{"formula": "GaTeSiAs", "sg": "P3m1, trigonal", "xc": "HSE06+D3", "theoretical bandgap energy [eV]": 1.02}
{"formula": "Ru12Al2Ga", "sg": "I4/m, tetragonal", "xc": "HSE", "theoretical bandgap energy [eV]": 0.00}
{"formula": "Y4SiGeS2", "sg": "I-4m2, tetragonal", "case": "(100)-oriented surface, 14.1 Å film", "xc": "GGA-PBEsol", "theoretical bandgap energy [eV]": 0.00}
{"formula": "Zr3Ir2RhGa3", "sg": "P-62m, hexagonal", "case": "(10-10)-oriented surface, 6.2 Å film", "xc": "HISS", "theoretical bandgap energy [eV]": 0.00}
{"formula": "BaNiGe2", "sg": "R-3m, rhombohedral", "case": "(11-20)-oriented surface, 4.1 Å film", "xc": "r2SCAN+rVV10", "theoretical bandgap energy [eV]": 0.00}
{"formula": "Zn2Cr3O8", "sg": "C2/m, monoclinic", "xc": "DFT-LDA", "theoretical bandgap energy [eV]": 0.00}
{"formula": "SrZnOTe", "sg": "P63mc, hexagonal", "xc": "HSE", "theoretical bandgap energy [eV]": 2.81}
{"formula": "Rb2KCu3P2", "sg": "R-3m, rhombohedral", "xc": "HSE12", "theoretical bandgap energy [eV]": 2.37}
{"formula": "Eu2CN2Cl2", "sg": "C2/m, monoclinic", "case": "(100)-oriented surface, 14.2 Å film", "xc": "HSE", "theoretical bandgap energy [eV]": 1.75}
{"formula": "Cu4Ni", "sg": "I4/m", "xc": "PBEsol+DMFT", "theoretical bandgap energy [eV]": 0.00, "expt.": "Cu0.8Ni0.2 (alloy): band gap 0 eV (metallic, no gap)"}
{"formula": "Hf3Fe2Cu", "sg": "P4/mmm, tetragonal", "case": "(110)-oriented surface, 6.6 Å film", "xc": "r²SCAN", "theoretical bandgap energy [eV]": 0.00}
{"formula": "YSc2N3", "sg": "P4/nmm, tetragonal", "case": "(100)-oriented surface, 9.8 Å film", "xc": "HSE", "theoretical bandgap energy [eV]": 1.42}